DFT results

A Ga atom (bonded to 4 O; 3.11 Å from the defect) at interstitial H (charge +1; as a hydroxyl; nearest metals Ga at 2.4 Å, Zn at 2.6 Å, Ga at 2.7 Å, Zn at 2.9 Å and Ga at 3.1 Å) in amorphous ternary oxide containing gallium and zinc in a mole ratio of 1 to 1 was studied in HSE06 on r2SCAN geometries (remark: such values missed their lab check; a learned potential made the glass), where its ⁷¹Ga quadrupole coupling constant (C_Q) equals 9.3 MHz.
Within r2SCAN on r2SCAN+rVV10 geometries, a Si atom (bonded to 3 C and Cl) of intact adsorbed SiMe3Cl on bare (010) face of beta-Ga<sub>2</sub>O<sub>3</sub> (coverage 0.73 per nm²) (remark: the surface is metastable, as it has a lower form; at best metastable, as a reacted form is lower) is found to have a Bader charge on Si in the ground state of 2.78 e, a Bader charge of Si with the core hole (hole charge included) of 1.86 e and a ΔN<sub>Bader</sub> of the adsorbate (core-hole state minus ground state, overestimates charge transfer) of 0.12.
As migration by the interstitial mechanism in zinc-blende GaP (F-43m) (path: the lowest for long-range travel, charge +1) was studied in DFT (r2SCAN) (remark: a rival form or path lies close; not checked against measurements), where its E<sub>m</sub>(ΔV/V<sub>0</sub> = -1.5%, hydrostatic strain) equals 0.861 eV, its E<sub>m</sub>(ΔV/V<sub>0</sub> = +1.5%, hydrostatic strain) equals 0.885 eV, its migration energy at +2% biaxial strain in the (001) plane for the most favorable orientation equals 1.006 eV and its E<sub>m</sub> under [110] uniaxial stress at +1% strain (most favourable orientation) equals 0.866 eV.
the Σ5 (310)[001] symmetric tilt grain boundary in CsCl-type NiAl (pulled along its normal at 0 K with the lateral lattice held, 112-site bicrystal 5.7 Å across at its narrowest with boundaries 13 Å apart, 450 eV cutoff, strain counted from the clean bicrystal's length, tension positive) was studied in RPBE (remark: not fully relaxed), where its normal stress under 18% tensile strain equals 12.3 GPa, its normal stress under 21% tensile strain equals 12.2 GPa and its normal stress under 24% tensile strain equals 11.3 GPa.
interstitial O atom in the vicinity of the a-HfO<sub>2</sub>/a-Al<sub>2</sub>O<sub>3</sub> interface (5.1 Å into the amorphous Al2O3 from interface 2, bonded to 2 O at charge +2, bonded to 3 Al at charge -2) was studied in hybrid DFT (HSE06) (remark: one site in one model; includes a wider rearrangement of the stack; the defect moves or rebonds away from this site; not converged with the cell's size; this method missed its lab check), where its U_eff = E(q+1) + E(q−1) − 2E(q) at q = -1 equals -1.57 eV.
The Zr<sub>Si</sub>-V<sub>O</sub> associate in alpha-quartz SiO<sub>2</sub> (net spin 0 μB at charge +2 and 1 μB at charge +1, in a metastable form at charge +1) was studied in DFT (r2SCAN) (remark: it has rearranged away from the named sites; one charge is never the lowest (negative U); an unsure charge correction; one vibration describes it poorly; such barriers missed their lab check, and real ones can be far lower), where its Marcus barrier height for hole trapping at the defect with charge +1 equals 0.74 eV.
GaN (F-43m) (in tension along [111], other stresses relaxed) was studied in DFT (r2SCAN) (remark: this method missed its lab check), where its theoretical tensile strength, taken at the first true-stress peak equals 34.6 GPa and its ratio of theoretical strength to Young's modulus (σ<sub>th</sub>/E) equals 0.092.
Dissolved Bi in Zr (P63/mmc) was studied in RPBE on r2SCAN geometries (remark: the same calculation in r2SCAN missed its lab check on differences between solutes), where its activation energy for vacancy-mediated diffusion at equilibrium, referenced to the most stable site equals 2.49 eV.